Calculations on a neutral V vacancy (8-fold site) in V3Au2 (space group I4/mmm) (25-atom cell, Au-rich) with PBEsol yield a formation energy of 2.4 eV.

With TPSS, we obtain for Cd5Se3Te2 (space group Imm2) (remark: doubtful: it includes the strain energy of another functional's geometry) a formation energy of -0.5 eV/atom.

With LDA, we obtain for Pt4SSe4Te3 (space group No. 6) (remark: doubtful: it includes the strain energy of another functional's geometry) a formation energy of -0.3 eV/atom.

With PET-OMat-S (machine-learned potential), we obtain for the neutral Ge_Au defect in Au2Ba3Ge4 (space group No. 12) (27-atom simulation cell, with respect to the elemental phases) a formation energy of 0.4 eV.

With MVS, we obtain for the (100) surface plane of AsBaGaRh2 (space group No. 107) (film 6.3 angstroms in thickness) a density of states within about 0.2 eV of the Fermi level of 0.645 states/eV per atom.

Calculations on the Ga_Sn defect in PtSe4Sn (space group No. 164) (on 1 of 4 sublattice sites) with r²SCAN+rVV10 yield a lattice constant a of 3.778 Å, a lattice constant c of 11.01 Å, a mean distance from the doped site to its 6 nearest neighbours of 2.616 Å and a change in volume per atom of -5.136 %.

Calculations on AlGa3P2Sb2 (space group No. 6) with r2SCAN yield a volume of 24 Å³/atom.

With PBEsol, we obtain for HfIr9Sc2 (space group No. 123) a density of states within about 0.4 eV of the Fermi level of 0.881 states/eV per atom.

Calculations on the (110) surface of Pd4Te (space group P-421c) (15.2 Å film) with r2SCAN yield a surface energy of 0.8 J/m2.

With LDA, we obtain for a neutral I vacancy (site 1 of 2) in beta-BiI (space group C2/m) (24-atom cell, Bi-rich) (remark: doubtful) a formation energy of 1.3 eV.

Calculations on the neutral Si_P defect in Ca2Cu4PSi3 (space group No. 99) (calculated in a cell of 40 atoms) with LDA yield a density of states within about 0.4 eV of the Fermi level of 0.278 states/eV per atom.

Calculations on MnTe8Ti (space group No. 89) with PBEsol yield a formation energy of -0.2 eV/atom.

With M06-SX, we obtain for Bi2Hf3Pd4Sb2 (space group No. 42) a calculated widest gap near the Fermi level of 0.373 eV and a calculated gap between filled and empty levels of 0.373 eV.

Calculations on SrMg2Pt (space group Cmcm) with LDA (remark: doubtful: it includes the strain energy of another functional's geometry) yield a formation energy of -0.6 eV/atom.

With HSE06+D3, we obtain for a 2D form of S2Se6Sn3Ti (space group No. 8) (number of layers: 2) a mean distance to the nearest neighbour of 2.593 Å, a height between the outermost atoms of 9.518 Å and a mean spacing of the layers of 6.309 Å.

Calculations on the La_Sc defect (site 2 of 2) in O3ScY (space group No. 146) (on 1 of 8 sublattice sites) with r2SCAN yield a substitution energy of 0.2 eV.

With r2SCAN, we obtain for Bi2O2Te (space group No. 139) a density of states within about 0.4 eV of the Fermi level of 0.040 states/eV per atom.

Calculations on the Bi_Te defect in CdCu2GeSe3Te (space group No. 8) (on 1 of 4 sublattice sites) with r²SCAN+D3(BJ)-ATM (remark: doubtful: it includes the strain energy of another functional's geometry) yield a substitution energy of 1.4 eV.

With r²SCAN+SOC, we obtain for the neutral V_In defect (13-fold site) in In3Ti4W (space group No. 123) (32-atom simulation cell, with respect to the elemental phases) (remark: doubtful: it includes the strain energy of another functional's geometry) a formation energy of 1.9 eV.

Calculations on the (010) surface plane of AgF2Na (space group No. 166) (film 9.8 angstroms in thickness) with r2SCAN yield an ionization potential of 5.8 eV.

With PBEsol, we obtain for Fe3S4 (space group No. 12) (remark: doubtful: it relaxed to a cell whose proportions differ from the given one's by over 8%) a formation energy of -0.6 eV/atom.

With GFN1-xTB (tight binding), we obtain for the P_Ge defect (site 1 of 4) in Ge7Si (space group No. 115) (on 1 of 28 sublattice sites) a calculated gap between filled and empty levels of 0.000 eV.

With r²SCAN50, we obtain for the F_O defect (site 4 of 5) in Li2Mo2O10U (space group No. 2) (10% F-doped) (remark: doubtful) a calculated widest gap near the Fermi level of 4.644 eV.

Calculations on the (001) surface plane of AlLaZn (space group No. 62) (film 11.2 angstroms in thickness) with r²SCAN+SOC (remark: doubtful: it includes the strain energy of another functional's geometry) yield a surface energy of 1.4 J/m2.

With LAK, we obtain for a neutral N vacancy (next to 2 In, 3 Sc and 1 Y) in YSc4InN6 (space group Pm) (24-atom cell, from the pure elements) (remark: doubtful: it includes the strain energy of another functional's geometry) a formation energy of 3.0 eV.

With PET-OMat-S (machine-learned potential), we obtain for the (101) surface plane of HfIn4Pd5 (space group No. 123) (film 9.7 angstroms in thickness) a surface energy of 1.1 J/m2.

Calculations on GeInNa (space group No. 216) with LDA yield a density of states within about 0.4 eV of the Fermi level of 0.099 states/eV per atom.

Calculations on F6NbV (space group No. 225) with optB86b-vdW (remark: not the ground state) yield a density of states within about 0.4 eV of the Fermi level of 0.647 states/eV per atom, a spin polarisation near the Fermi level of -49.70 % and a largest spin moment on one atom of 2.424 μB.

With r2SCAN, we obtain for the Li_Cd defect in As2Cd2Sr (space group No. 164) (on 1 of 12 sublattice sites) a lattice constant a of 4.466 Å, a lattice constant c of 7.451 Å, a mean distance from the doped site to its 4 nearest neighbours of 2.716 Å and a change in volume per atom of -0.812 %.

With PBEsol, we obtain for Au2In3IrY3 (space group No. 189) a density of states within about 0.2 eV of the Fermi level of 0.670 states/eV per atom, a shear modulus (Hill average) of 41.09 GPa, a Young's modulus (Hill average) of 108.8 GPa, an elastic constant C11 of 163.8 GPa, an elastic constant C12 of 72.15 GPa and an elastic constant C13 of 88.16 GPa.

With r2SCAN, we obtain for the (100) surface plane of AsScTe (space group No. 129) (film 7.8 angstroms in thickness) a work function of 4.9 eV.

Calculations on a neutral Mg vacancy (next to 12 Mg) in Mg14CuAl (space group P-6m2) (48-atom cell) with r2SCAN yield a density of states within about 0.4 eV of the Fermi level of 0.332 states/eV per atom.